Simulation summary

Compound & Space group & Functional & Average volume per atom [A^3/atom] \\
\hline
ordered CuIn0.5Al0.5O2 & C2/m, #12 & PET-OMat-S (machine-learned potential) & 12 \\